Calculated properties

DFT-r2SCAN run on CuO2Zn (space group P-4m2, No. 115) finished: DOS near EF (about ±0.4 eV) = 0.475 states/eV per atom, degree of spin polarisation around EF = -82.25 %, largest single-site spin moment (m_max) = 0.616 μB
rev-vdW-DF2 run on WZrS2Te2 (space group P-6m2), Se substituting for Te, 1 in 8 finished: DOS near EF (about ±0.4 eV) = 0.481 states/eV per atom
vdW-DF run on Al4CuRu (space group P4/mmm, No. 123), neutral missing Ru atom, 24-atom cell finished: DOS near EF (about ±0.4 eV) = 0.409 states/eV per atom
DFT-PBEsol run on Cl3PY2 (space group P4/mmm, No. 123), S on the P site, 1 in 4 finished: DOS near EF (about ±0.4 eV) = 0.132 states/eV per atom
DFT-PBE run on AsGa2In2Sb3 (space group R3m, No. 160), Zn on the In site (site 2 of 2), 1 in 8 finished: DOS near EF (about ±0.4 eV) = 0.139 states/eV per atom
DFT-PBEsol run on In4O3Te3 (space group P1, No. 1), neutral missing In atom (site 3 of 4), 30-atom cell (remark: doubtful: it relaxed to a cell whose proportions differ from the given one's by over 8%) finished: DOS near EF (about ±0.4 eV) = 0.166 states/eV per atom
DFT-PBEsol run on Al2CuS4, neutral missing Cu atom in a sheet, 28-atom cell (remark: doubtful: a reported test of magnetic order or of stability may not show what is said of it) finished: DOS near EF (about ±0.4 eV) = 0.221 states/eV per atom
DFT-PBEsol run on C5Nb2TaW3 (space group Cm, No. 8) finished: DOS near EF (about ±0.4 eV) = 0.386 states/eV per atom, formation energy referenced to the Cm phases of Nb3W3C5 and Ta3W3C5 = -4.437 meV per atom
r2SCAN+rVV10 run on MoNb2S8W (space group Pmm2, No. 25), neutral antisite Mo on the S sublattice (site 4 of 4), 24-atom cell finished: DOS near EF (about ±0.4 eV) = 0.432 states/eV per atom
WC+SOC run on Si4TaTi3 (space group Pmmm, No. 47) finished: DOS near EF (about ±0.4 eV) = 0.600 states/eV per atom
vdW-DF2 run on GaLi2 (space group Cmcm, No. 63) finished: DOS near EF (about ±0.4 eV) = 0.249 states/eV per atom
optB86b-vdW run on Hf2P3I3 (space group Pm), Se substituting for I (next to 4 Hf), 8.33% Se finished: DOS near EF (about ±0.4 eV) = 0.232 states/eV per atom
DFT-PBE run on CHfN2Zr2 (space group P-3m1, No. 164), neutral missing C atom, 24-atom cell finished: DOS near EF (about ±0.4 eV) = 0.287 states/eV per atom
DFT-PBE run on Al7Cu (space group R-3m, No. 166), neutral missing Cu atom, 32-atom cell finished: DOS near EF (about ±0.4 eV) = 0.382 states/eV per atom
DFT-r2SCAN run on NaLiAu2Ge2 (space group Imm2) finished: DOS near EF (about ±0.4 eV) = 0.251 states/eV per atom
DFT-PBEsol run on Te3V2 (space group R-3, No. 148) finished: DOS near EF (about ±0.4 eV) = 0.914 states/eV per atom, degree of spin polarisation around EF = 75.73 %, largest single-site spin moment (m_max) = 2.049 μB